DFT results

With r²SCAN+rVV10, we obtain for rhombohedral CsLaZn₂Br₈ in R3̄ an occupied Zn 3d band center relative to the valence band maximum of -5.75 eV, a Br 4p electron count per atom (filled states) of 5.5 and an occupied Br 4p band center relative to the valence band maximum of -1.69 eV.

Calculations on K2Yb2BiAs in P4mm with r²SCAN+rVV10 yield an occupied As 4p band center relative to the valence band maximum of -2.53 eV.

Calculations on K2ThI2Br4 in I4/mmm with r²SCAN+rVV10 yield an occupied I 5p band center relative to the valence band maximum of -0.95 eV, a Br 4p electron count per atom (filled states) of 5.4 and an occupied Br 4p band center relative to the valence band maximum of -1.42 eV.

With r²SCAN+rVV10, we obtain for orthorhombic FrGdZnTe₃ in Cmcm an occupied Te 5s band center relative to the valence band maximum of -10.50 eV, a Te 5p electron count per atom (filled states) of 4.8 and an occupied Te 5p band center relative to the valence band maximum of -1.81 eV.

Calculations on orthorhombic ScAsSe in Pnma with r2SCAN meta-GGA yield an occupied Se 4p band center relative to the valence band maximum of -3.30 eV.

Calculations on RbAgSeCl6 in P312 with r²SCAN+rVV10 yield an occupied Cl 3p band center relative to the valence band maximum of -2.42 eV.

Calculations on NaIn2CrCl6 in P21/c with r²SCAN+U+rVV10 yield an occupied Cl 3p band center relative to the valence band maximum of -2.75 eV.

With r²SCAN+rVV10, we obtain for orthorhombic KBaPS₄ in Pnma an occupied S 3p band center relative to the valence band maximum of -2.08 eV.

With r²SCAN+rVV10, we obtain for monoclinic CsCuHfTe₃ in P2₁/m an occupied Te 5s band center relative to the valence band maximum of -11.52 eV, a Te 5p electron count per atom (filled states) of 4.7 and an occupied Te 5p band center relative to the valence band maximum of -3.00 eV.

Calculations on monoclinic TlCuHgCl₅ in C2/c with r²SCAN+U+rVV10 yield an occupied Hg 5d band center relative to the valence band maximum of -5.59 eV, a Cl 3p electron count per atom (filled states) of 5.5 and an occupied Cl 3p band center relative to the valence band maximum of -2.01 eV.

Calculations on cubic Rb₂TeI₆ in Fm3̄m with r²SCAN+rVV10 yield an occupied I 5p band center relative to the valence band maximum of -1.33 eV.

Calculations on orthorhombic Ga₄HCl₆ in Pmn2₁ with r²SCAN+rVV10 yield an occupied Cl 3p band center relative to the valence band maximum of -2.44 eV.